Simulation summary

Formula	System	Theory	Remark	Result
a-Si3N4 with an areal density of 4.3 per nm² for NH2 and 4.3 per nm² for NH	reaction N-H* + MoCl5 → N-MoCl4* + HCl at a full inhibitor layer of benzoic acid (bound by PhCOOH + NH2* → C7H5O2* + NH3; 4.3 per nm²), in-plane cell area 1.16 nm²	HSE06-D3(BJ)//r2SCAN+rVV10	not checked against measurements; a higher saddle may lie on the way; an unconfirmed saddle; its edge-sharing tetrahedra may be unusually reactive; one patch of a glass that a learned potential made; the slab has a lower form	energy of the transition state with respect to the separated reactants 1.57 eV; ΔETS, inhibited minus uninhibited surface, each at its best site 2.84 eV
a-InGaZnO (In:Ga:Zn = 4:2:3)	Zn atom (bonded to 4 O; 3.76 Å from the defect) at an O vacancy holding one H (charge +1; as H on metal; the missing O was bonded to 3 In and 1 Zn; nearest metals In at 1.9 Å, Zn at 2.0 Å, In at 2.5 Å, In at 3.1 Å and Zn at 3.5 Å)	HSE06 on r2SCAN geometries	such values missed their lab check; a learned potential made the glass	nuclear quadrupole coupling constant C_Q of ⁶⁷Zn 9.8 MHz